Computed values

compound  symmetry  case  functional  remark  result
rhombohedral barium metatitanate  -  point defect Mn_Ti, μ_i = μ_i(pure element) for every species  r2SCAN with HSE06 band edges  not checked against measurements  midgap formation energy 4.43 eV; preferred defect charge q with the electron chemical potential at mid-gap 0.00 e
iridium(IV) oxide  P42/mnm  point defect Cl_i, Cl on the O site with the host atom pushed off it, p(Cl2) = 1 bar, assuming no compound formation  PBEsol on rescaled r2SCAN geometries  not checked against measurements  log₁₀ c_eq (dissolved Cl atoms per host atom, T = 100 °C) -86.1; log₁₀ c_eq (dissolved Cl atoms per host atom, T = 400 °C) -49.5; log₁₀ c_eq (dissolved Cl atoms per host atom, T = 800 °C) -32.5
a-In-Ga-O (cation ratio In:Ga = 1:2)  -  O atom (neighbours Ga at 1.81 Å (which has 4 O), Ga at 1.85 Å (4 O), Ga at 1.91 Å (4 O)), melt-quench model no. 7, without defects, 1 eV smearing, energy calibration from the experimental ZnO peak position  LAK with a full core hole on r2SCAN geometries  such values missed their lab check; a learned potential made the glass  E_onset (O K-edge, σ = 0.25 Mb) 532.95 eV; center of gravity of the O K-edge absorption from 528 to 548 eV 539.00 eV; O K-edge NEXAFS peak position (1st of 3) 534.4 eV; O K-edge absorption peak energy (2nd of 3 peaks) 537.8 eV; photon energy at the 3rd of 3 O K-edge absorption maxima 546.7 eV
amorphous 2:1:2 indium-gallium-zinc oxide  -  O atom (bonded to 2 In, 1 Ga and 1 Zn; 3.06 Å from the defect) at an O vacancy with one H 2.2 Å away (charge -1; as H on metal; the missing O was bonded to 3 In and 1 Ga; the metals nearest to the vacant site are Ga at 1.6 Å, In at 2.2 Å, In at 2.5 Å, In at 2.5 Å and Ga at 3.4 Å)  LAK on r2SCAN geometries  such values missed their lab check; a learned potential made the glass; it may ionize in a larger cell; metals trap two of the electrons, and in HSE06 such forms are almost never as stable as charge +1  electric quadrupole coupling constant C_Q of the O-17 nucleus 2.71 MHz
the gas-phase addition W((CH3)3CN)2(N(CH3)2)2 + SiH2Cl2 → W(SiH2ClNC(CH3)3)((CH3)3CN)(N(CH3)2)2Cl  -  -  ωB97M-V//ωB97X-D3(BJ)  not checked against measurements  enthalpy of reaction at 298 K -64.5 kJ/mol; reaction free energy ΔG at 100 °C and 1 bar 17.9 kJ/mol; reaction free energy ΔG at 200 °C and 1 bar 39.3 kJ/mol; reaction free energy ΔG at 300 °C and 1 bar 60.3 kJ/mol; reaction free energy ΔG at 400 °C and 1 bar 81.1 kJ/mol
AlN(10-10) with NH2 and H coadsorbed one per site on all first-layer Al and N atoms respectively  -  band of the antisymmetric Hf-N stretch of NH2 bonded to Hf (2 modes per cell) at the reacting site before the step N-H* + N-Hf(NH2)3* → (N)2Hf(NH2)2* + NH3 (earlier: HfCl4 binds at N-H and loses Cl as HCl, then NH3 replaces the grafted group's Cl with NH2, releasing HCl (three times)), in-plane cell area of 0.9 nm²  rev-vdW-DF2  not checked against measurements; less sure, as it couples to atoms that were held  absolute IR intensity A per cell (E-field perpendicular to the surface) 12 km/mol
bare Ir(111)  -  ordered monolayer of the phosphonic acid C7H9O3P (R-PO(OH)2 → RPO3H* + ½ H2, R = benzyl), 4.49 molecules per nm², 2 per cell  r2SCAN+rVV10 on rev-vdW-DF2 geometries  not checked against measurements  WF of the uncoated surface 5.64 eV
Ge(100)-(2×1), with one H on each dimer atom, after adsorbing 2.3 HCl per nm²  -  1.28 nm² cell  r2SCAN+rVV10  a rebuilt layer, which a real surface needn't reach; from a provisional projection  ICOHP_avg before modification (unbroken backbonds to Ge neighbors, lifted surface Ge coordinated to 1 added H) -4.79 eV; average ICOHP per intact back bond to Ge on the modified surface (raised surface Ge coordinated by 1 added H) -5.37 eV
the reaction CH3CH2CH2* → CH3CHCH2* + H* on Al-terminated Ni2Al3(10-11)  -  -  optB88-vdW//rev-vdW-DF2  the same calculation in rev-vdW-DF2 missed its lab check  E_a from the adsorbed reactant 1.04 eV
Mo2C  Pbcn  Ir on C's site  r2SCAN  not checked against measurements  dissolution energy of Ir with bulk Ir and diamond as reference states 4.93 eV
amorphous Ga-Zn oxide (Ga:Zn = 2:1)  -  O atom (bonded to 2 Ga and 1 Zn; 2.66 Å from the defect) at an O vacancy (charge 0; the missing O was bonded to 2 Ga and 1 Zn; nearest metals Ga at 1.4 Å, Ga at 1.7 Å, Zn at 2.1 Å, Ga at 3.5 Å and Ga at 3.8 Å)  LAK on r2SCAN geometries  such values missed their lab check; a learned potential made the glass  electric quadrupole coupling constant C_Q of the O-17 nucleus 5.53 MHz
gas-phase addition MoO2(acac)2 + Si2H6 → MoO(SiH3O)(SiH3)(acac)2  -  acac: acetylacetonate  ωB97M-V//ωB97X-D3(BJ)  -  ratio of the Eckart tunneling-corrected to the uncorrected rate constant for the highest TS at 100 °C 1; ratio of the Eckart tunneling-corrected to the uncorrected rate constant for the highest TS at 200 °C 1; ratio of the Eckart tunneling-corrected to the uncorrected rate constant for the highest TS at 300 °C 1; ratio of the Eckart tunneling-corrected to the uncorrected rate constant for the highest TS at 400 °C 1
metallic silver  -  Mo–vacancy pair moving on the Ag sublattice, path: the lowest for long-range travel  PBEsol  a rival form or path lies close; this method missed its lab check  minimum eigenvalue of ΔP_ij = P_ij(saddle) − ⟨P_ij(ground state)⟩, averaged over orientations, P being the elastic dipole tensor (positive for expansion) -1.3 eV; second-largest eigenvalue of the migration dipole tensor P_sad − ⟨P_gs⟩, ground state averaged over its orientations, positive sign for dilation 1.1 eV; largest principal value of the saddle-point elastic dipole tensor relative to the orientationally averaged ground-state dipole tensor (positive for lattice expansion) 6.7 eV
homogeneous gas-phase protolytic reaction between WBr5 and N2H4 producing W(NH2NH)Br4 and HBr  -  -  PBE0-D3(BJ)//ωB97X-D3(BJ)  the same calculation in ωB97M-V missed its lab check on transition metals' reaction enthalpies; strong spin-orbit coupling is left out  enthalpy of reaction at 298 K -45.2 kJ/mol
amorphous In2O3  -  O atom (neighbours In at 2.15 Å (which has 6 O), In at 2.20 Å (5 O), In at 2.25 Å (6 O), In at 2.28 Å (6 O)), defect-free, quenched sample 6, 1 eV broadening, energy scale calibrated to ZnO's measured peak  LAK with a full core hole on r2SCAN geometries  such values missed their lab check; a learned potential made the glass  E_onset (O K-edge, σ = 0.25 Mb) 531.47 eV; center of gravity of the O K-edge absorption from 528 to 548 eV 538.16 eV; O K-edge NEXAFS peak position (1st of 4) 532.9 eV; O K-edge absorption peak energy (2nd of 4 peaks) 536.6 eV; photon energy at the 3rd of 4 O K-edge absorption maxima 540.3 eV; 4th peak energy in O K-XANES (of 4 peaks) 543.8 eV
a-Ga-Zn-O (cation ratio Ga:Zn = 5:1)  -  O atom (bonded to 2 Ga and 1 Zn at 1.84 to 1.93 Å), melt-quench model no. 4, without defects  r2SCAN  such values missed their lab check; a learned potential made the glass  electric quadrupole coupling constant C_Q of the O-17 nucleus 5.19 MHz; η_Q 0.27
Al3Ru2  I4/mmm  unsupported Ø 0.77 nm nanowire with [110] axial orientation, made, periodic Al9Ru6 cell of 15 atoms, current parallel to the wire, at 300 K  PBEsol on rescaled r2SCAN geometries  not checked against measurements  ballistic Landauer conductance at μ − E_F = -0.2 eV 5.03 G₀; ballistic Landauer conductance at μ − E_F = -0.1 eV 4.98 G₀; ballistic Landauer conductance at μ − E_F = +0.1 eV 5.98 G₀; ballistic Landauer conductance at μ − E_F = +0.2 eV 5.86 G₀
cleavage of the Si–O bond in Si(CH2Cl)(CH3)2-OSiH3 (a model cluster for a silylated oxide or low-k dielectric) by aqueous OH⁻  -  with 3 extra explicit water molecules and 1 M etchant, via an associative route  ωB97M-V/SMD//B3LYP-D4  this method missed its lab check  Δ‡G at 25 °C (greatest increase from the reactants or any preceding local minimum) 63.7 kJ/mol; per-bond log10 TST rate (rate in s⁻¹) for 1 M etchant at T = 25 °C 1.6; Eyring log(k_2/M⁻¹ s⁻¹) per bond at 25 °C and infinite dilution 1.6
P/Pt(111) (single adatom)  -  -  PBEsol  not checked against measurements  energy change on adsorbing an isolated atom on the surface (negative if bound) -6.107 eV
uncovered (111) face of aluminum  -  surface Al atom (bonded to 8 Al, and to Sn of the adsorbate; 0.1 Å above the adsorbate-free surface's top heavy atom; one of 2 alike) beside reacted Sn(NMe2)4 (split into C6H18N3Sn (on Al) and C2H6N (on Al)), 0.91 nm⁻² coverage  RPBE ΔSCF on r2SCAN+rVV10 geometries  its lab check passed, but had no case like this; other products may be lower  Al 2p3/2 core-level binding energy (CLBE, Fermi-level reference, aligned to one measured peak) 72.56 eV; Al 2p3/2 binding energy shift relative to the substrate peak -0.08 eV
β-Si3N4(0001) functionalized with NH2 at 6.0/nm² and NH at 6.0/nm²  -  band of the bend of CH bonded to two C (the 9th highest in wavenumber of 9 such; one mode per cell) at the reacting site after the step N-H* + SiPh(OMe)3 → N-SiPh(OMe)2* + MeOH, in-plane cell area of 1.5 nm²  r2SCAN+rVV10  such values missed their lab check in r2SCAN+rVV10; the product may have lower forms  wave number (harmonic) 717 cm^-1; ν̃_harm with H replaced by ²H 551 cm^-1
uncovered (100) face of copper  -  surface Cu atom (bonded to 8 Cu, and to N of the adsorbate; level with the adsorbate-free surface's top heavy atom; one of 4 alike) beside reacted NF3 (split into FN (on Cu) and 2 × F (on Cu)), 0.99 nm⁻² coverage  r2SCAN on r2SCAN+rVV10 geometries  other products may be lower  net Bader charge of the copper atom in the ground state 0.25 e; Bader charge of Cu with the core hole (hole charge included) 0.71 e
monoclinic HfO2  P21/c  F on O's site next to Lu on Hf's site, charge +1, spin 1/2, on the O site with 3 Hf at a mean 2.08 Å, about C1 symmetry, nucleus: O with 3 Hf at 2.04 to 2.16 Å, 2.83 Å from the atom with the most spin  r2SCAN on HSE06 geometries  -  electric quadrupole interaction constant eQV_zz/h of O-17 -1.02 MHz; Voronoi spin population of the atom 0.049 electrons
the aqueous cleavage of the Si-Si bond of SiF2-Si on an edge of a ten-atom cage cut from silicon and capped with H, as on a (100) face (a cluster model of silicon) by HF2⁻ with NH4⁺  -  3 further explicit waters, etchant at 1 mol/L, its parts already together, associative path  ωB97M-V/SMD//B3LYP-D4  this method missed its lab check; the change with temperature is unreliable  Δ‡G at 80 °C (greatest increase from the reactants or any preceding local minimum) 58.5 kJ/mol; log₁₀(k_TST/s⁻¹) per bond (80 °C, [preassociated etchant] = 1 M) 4.2